DFT results

A freestanding 0.67 nm (110) film of Rh (#225) (thickness: 5 atomic layers, top-side adsorbate: ordered O at 9.8 atoms/nm², temperature: 300 K, transport direction: [1-10]) was studied in DFT-r2SCAN (remark: not checked against measurements; magnetic here, unlike the bulk, perhaps spuriously; functionals differ widely on its moments), where its ballistic conductance per unit width equals 10.6 G₀/nm, its ballistic conductance per unit area equals 1.22 ×10¹⁵ S/m², its ballistic conductance per unit area relative to bulk equals 0.527, its σ/σ_bulk (same constant τ) equals 0.346, its ratio of majority-spin to total ballistic conductance equals 44 % and its ballistic conductance relative to the clean film along the same crystal direction equals 0.789.